We ran r2SCAN on In$_2$GaAlO$_6$ in No. 187 and found that its density-of-states mass of the electrons is 0.27 mₑ, its electron mass in the lightest direction is 0.27 mₑ, its electron mass in the heaviest direction is 0.28 mₑ, its electrons' distance to the next band at their edge is 2.17 eV, its density-of-states mass of the holes is 12.80 mₑ and its hole mass in the lightest direction is 3.75 mₑ.
When TlCrGeS$_4$ in No. 6 is calculated with r2SCAN, the density-of-states mass of the electrons is 1.06 mₑ, the electron mass in the lightest direction is 0.61 mₑ, the electron mass in the heaviest direction is 2.48 mₑ, the electrons' distance to the next band at their edge is 1.27 eV, the density-of-states mass of the holes is 3.38 mₑ and the hole mass in the lightest direction is 1.09 mₑ.
We ran r2SCAN+rVV10 on AlSb in F-43m and found that its density-of-states mass of the electrons is 1.39 mₑ, its electron mass in the lightest direction is 0.35 mₑ, its electron mass in the heaviest direction is 0.35 mₑ, its electrons' distance to the next band at their edge is 0.39 eV, its density-of-states mass of the holes is 1.39 mₑ and its hole mass in the lightest direction is 0.38 mₑ. In experiments on it, the electron mass is 0.39 m_e (zincblende, X minimum) and the hole mass is 0.4 m_e (mean value).
When Li$_3$BiS$_3$ in No. 31 is calculated with r2SCAN+rVV10, the density-of-states mass of the electrons is 1.01 mₑ, the electron mass in the lightest direction is 0.18 mₑ, the electrons' distance to the next band at their edge is 0.17 eV, the density-of-states mass of the holes is 1.21 mₑ, the hole mass in the lightest direction is 0.30 mₑ and the hole mass in the heaviest direction is 28.2 mₑ.
When InAl$_4$P$_5$ in No. 82 is calculated with r2SCAN+rVV10, the density-of-states mass of the electrons is 0.62 mₑ, the electron mass in the lightest direction is 0.33 mₑ, the electron mass in the heaviest direction is 0.42 mₑ, the electrons' distance to the next band at their edge is 0.69 eV, the density-of-states mass of the holes is 2.23 mₑ and the hole mass in the lightest direction is 0.60 mₑ.
We ran r2SCAN+rVV10 on AgIn$_2$Se$_3$I in No. 1 and found that its density-of-states mass of the electrons is 0.18 mₑ, its electron mass in the lightest direction is 0.17 mₑ, its electron mass in the heaviest direction is 0.23 mₑ, its electrons' distance to the next band at their edge is 1.60 eV, its density-of-states mass of the holes is 1.41 mₑ and its hole mass in the lightest direction is 0.45 mₑ.
We ran r2SCAN on NaAgPdCl$_6$ in No. 149 and found that its density-of-states mass of the electrons is 1.559 mₑ, its electron mass in the lightest direction is 1.07 mₑ, its electron mass in the heaviest direction is 1.099 mₑ, its electrons' distance to the next band at their edge is 0.39 eV, its density-of-states mass of the holes is 1.499 mₑ and its hole mass in the lightest direction is 0.942 mₑ.
When BaPbS$_2$ in No. 166 is calculated with r2SCAN+rVV10, the density-of-states mass of the electrons is 0.36 mₑ, the electron mass in the lightest direction is 0.26 mₑ, the electron mass in the heaviest direction is 0.84 mₑ, the electrons' distance to the next band at their edge is 1.33 eV, the density-of-states mass of the holes is 1.30 mₑ and the hole mass in the lightest direction is 0.59 mₑ.
When Zn$_3$Te$_2$I$_2$ in No. 31 is calculated with r2SCAN+D4, the density-of-states mass of the electrons is 0.22 mₑ, the electrons' least distance to the next band, among the states near their edge is 0.51 eV, the electron mass in the lightest direction is 0.17 mₑ, the electron mass in the heaviest direction is 0.33 mₑ, the electrons' distance to the next band at their edge is 0.61 eV and the density-of-states mass of the holes is 1.81 mₑ.
When RhPoBr in No. 12 is calculated with r2SCAN+rVV10, the density-of-states mass of the electrons is 1.02 mₑ, the electron mass in the lightest direction is 0.30 mₑ, the electron mass in the heaviest direction is 0.57 mₑ, the electrons' distance to the next band at their edge is 0.55 eV, the density-of-states mass of the holes is 1.66 mₑ and the hole mass in the lightest direction is 0.50 mₑ.
When CuHS in No. 31 is calculated with r2SCAN+D4, the density-of-states mass of the electrons is 0.34 mₑ, the electrons' least distance to the next band, among the states near their edge is 0.40 eV, the electron mass in the lightest direction is 0.20 mₑ, the electron mass in the heaviest direction is 0.59 mₑ, the electrons' distance to the next band at their edge is 0.47 eV and the density-of-states mass of the holes is 0.97 mₑ.
When Sr$_2$GeO$_4$ (strontium orthogermanate) in No. 14 is calculated with r2SCAN, the density-of-states mass of the electrons is 0.41 mₑ, the electron mass in the lightest direction is 0.40 mₑ, the electron mass in the heaviest direction is 0.43 mₑ, the electrons' distance to the next band at their edge is 1.58 eV, the density-of-states mass of the holes is 16.67 mₑ and the hole mass in the lightest direction is 6.53 mₑ.
When BaZr$_2$SnO$_6$ in No. 160 is calculated with r2SCAN+rVV10, the density-of-states mass of the electrons is 2.08 mₑ, the electron mass in the lightest direction is 0.94 mₑ, the electron mass in the heaviest direction is 1.02 mₑ, the electrons' distance to the next band at their edge is 0.00 eV, the density-of-states mass of the holes is 7.83 mₑ and the hole mass in the lightest direction is 1.18 mₑ.
We ran r2SCAN on RbKP$_3$ in No. 69 and found that its density-of-states mass of the electrons is 1.071 mₑ, its electron mass in the lightest direction is 0.37 mₑ, its electron mass in the heaviest direction is 2.20 mₑ, its electrons' distance to the next band at their edge is 0.38 eV, its density-of-states mass of the holes is 0.825 mₑ and its hole mass in the lightest direction is 0.517 mₑ.
When NaZn$_3$BO$_5$ in No. 1 is calculated with r2SCAN, the density-of-states mass of the electrons is 0.34 mₑ, the electron mass in the lightest direction is 0.33 mₑ, the electron mass in the heaviest direction is 0.36 mₑ, the electrons' distance to the next band at their edge is 4.36 eV, the density-of-states mass of the holes is 11.30 mₑ and the hole mass in the lightest direction is 3.82 mₑ.
When Pb$_2$YSbO$_6$ in No. 225 is calculated with r2SCAN, the density-of-states mass of the electrons is 0.71 mₑ, the electron mass in the lightest direction is 0.33 mₑ, the electron mass in the heaviest direction is 0.33 mₑ, the electrons' distance to the next band at their edge is 1.95 eV, the density-of-states mass of the holes is 8.67 mₑ and the hole mass in the lightest direction is 1.86 mₑ.